formula	symmetry	system	theory	remark	result
Mg3CdHg2Se6	C2/m	-	PBEsol	-	theoretical VBM–CBM gap 0.8 eV
In2TlAl2Sb5	Imm2	at 1.5 GPa	PBEsol	doubtful: the gap is so narrow that the bands may be crossed or inverted	theoretical VBM–CBM gap 0.0 eV
Y2LiSi2	P4/mbm	-	r²SCAN+rVV10	-	formation energy from the elements -0.7 eV/atom
AuCuGa4	P4/mmm	-	SOGGA	-	formation energy from the elements -0.2 eV/atom
Cs2KRbSeS	I212121	-	HSE06	-	formation energy from the elements -1.1 eV/atom
W2Pt	I4/mcm	-	EAM (force field)	-	second-order elastic constant C44 153.3 GPa; νH 0.343; isotropic aggregate VP 5.025 km/s; shear sound speed (polycrystalline) 2.458 km/s; Debye temperature (elastic) 326.5 K
SrCuZnGa2	I-4m2	on the lattice of SrAuZnGa2	r2SCAN	-	N(E) within ~0.2 eV of EF 0.436 states/eV per atom; ħω_p (directional average) 5.675 eV; Drude ħω_p (ab-plane component) 5.549 eV; Drude plasma energy ħω_p along the c axis 5.918 eV; direction-averaged ρλ 12.17 10⁻¹⁶ Ω m²; in-plane ρ0 × λ (⊥ c) 11.77 10⁻¹⁶ Ω m²
ordered ZnS0.25Se0.5Te0.25	P3m1	-	Stillinger-Weber (force field)	without LO-TO splitting	highest Γ-point phonon frequency 424 cm-1
Y6C3SeS2	C2/m	-	HISS	-	theoretical VBM–CBM gap 0.8 eV
Hf2MnRh	P4/mmm	-	SevenNet-l3i5 (machine-learned potential)	-	lowest Γ-point phonon frequency excluding acoustic modes (imaginary reported as negative) 33.04 cm-1
antiperovskite Sc3InN	Pm-3m	-	HISS	-	lowest Γ-point phonon frequency excluding acoustic modes (imaginary reported as negative) 160.2 cm-1
B2AsSb	P-4m2	+1.5% shear strain between [100] and [001]	r2SCAN	-	total energy per atom referenced to zero strain 1.402 meV atom⁻¹; shear stress 1.884 GPa